{"compound": "low quartz (SiO2)", "system": "vacancy–arsenic complex (Va_{Si}–As_{Si}), ground-state configuration in each charge state", "method": "hybrid DFT (HSE06)", "remark": "depends on the cell's size; the supercell may bias an open shell's anisotropy; not checked against measurements", "(+1/0) charge transition level above the VBM at -1.5% hydrostatic volume change [eV]": 2.592, "(+1/0) charge transition level above the VBM at +1.5% hydrostatic volume change [eV]": 2.502, "(+1/0) charge transition level above the VBM at -2% biaxial strain in the (001) plane [eV]": 2.577, "Fermi level above EV at which the stable charge state changes between +1 and 0, for the lowest-energy defect orientation at -1% strain under uniaxial stress along [100] [eV]": 2.558, "Fermi level above EV at which the stable charge state changes between +1 and 0, for the lowest-energy defect orientation at +1% strain under uniaxial stress along [100] [eV]": 2.534}
{"compound": "4H-SiC", "space_group": "P63mc", "system": "Sc on Si's site next to interstitial O, in its lowest form at each charge", "method": "hybrid DFT (HSE06)", "remark": "not checked against measurements", "(0/-1) charge transition level above the VBM at -1.5% hydrostatic volume change [eV]": 1.166, "(0/-1) charge transition level above the VBM at +1.5% hydrostatic volume change [eV]": 1.150, "(0/-1) charge transition level above the VBM at -2% biaxial strain in the (001) plane [eV]": 1.077, "(0/-1) charge transition level above the VBM at +2% biaxial strain in the (001) plane [eV]": 1.083, "Fermi level above EV at which the stable charge state changes between 0 and -1, for the lowest-energy defect orientation at -1% strain under uniaxial stress along [100] [eV]": 1.075, "Fermi level above EV at which the stable charge state changes between 0 and -1, for the lowest-energy defect orientation at +1% strain under uniaxial stress along [100] [eV]": 1.118}